We ran DFT-PBE on a (0001)-oriented surface of C40 tantalum disilicide (slab thickness = 8.8 Å) and found that its specific surface energy is 2.3 J m-2.
We ran DFT-PBE on a (0001)-oriented surface of hexagonal close-packed lead (slab thickness = 17.5 Å) and found that its DOS within ~0.2 eV of EF is 0.528 states/eV per atom.
When HfZrGeSiO8 (I-4) is calculated with AM05, the CBM effective mass is 1.42 m0.
When a (100)-oriented surface of BiSbSe3 (Pnma) (slab thickness = 5.8 Å) is calculated with PW91, the electron affinity is 4.5 eV.
When a silicon substitutional on indium (site 2 of 3) in In5AlAs4P2 (Pmm2) (sublattice concentration 1/10) is calculated with DFT-PBEsol (remark: doubtful), the substitution energy is 0.9 eV.
We ran PET-OMat-S (machine-learned potential) on neutral interstitial calcium in CaCd3 (Pm-3m) (32-site supercell, μ_Cd at the Cd-rich limit) and found that its E_f is 0.0 eV.
When a freestanding sheet of SnGe2S3Se3 (P31m) (3-layer) is calculated with PBE+D3(BJ) (remark: doubtful), the electron affinity is 5.3 eV.
When a (11-20)-oriented surface of In2AlAs2Sb (P3m1) (slab thickness = 8.7 Å) is calculated with hybrid DFT (HSE06), the calculated minimum direct band gap is 1.645 eV.
We ran DFT-PBE on the (0001) surface of Rh2O3 (R-3c) (6.9 Å film) and found that its electron affinity is 4.6 eV.
We ran DFT-PBE on Ga substituting for Si (site 3 of 3) in TaSiC2 (P3m1) (1 in 9) and found that its DOS within ~0.4 eV of EF is 0.251 states/eV per atom.
We ran GLLB-SC on Mg5HgSTe2Se3 (Cm) and found that its directionally averaged hole effective mass (harmonic mean) is 0.597 m0.
When Se8S (P1) is calculated with MACE-MPA-0+D3(BJ) (machine-learned potential) (remark: doubtful: it relaxed to a cell whose proportions differ from the given one's by over 8%), the atomic volume is 28 Å³/atom.
We ran DFT-PBEsol on a neutral As-on-Sb antisite (site 4 of 5) in In3Al3AsSb5 (Pm) (24-atom cell) and found that its mean radial shift ⟨Δr⟩ of the defect's first neighbours (negative if inward) is -0.120 Å and its maximum change in position of a host atom is 0.144 Å.
When AsPI6 (R3) is calculated with LDA (VWN), the CBM effective mass is 0.43 m0.
We ran DFT-PBEsol on iron trigallide (P42/mnm) and found that its calculated band gap Eg is 0.4 eV.
We ran PBE+D3(BJ) on a (0001)-oriented surface of LiIn2 (P-3m1) (slab thickness = 14.4 Å) and found that its DOS within ~0.2 eV of EF is 0.392 states/eV per atom.